DFT results

(0001) LiIr surface in P$\bar{6}$m2; r2SCAN meta-GGA; WF: 2.3 eV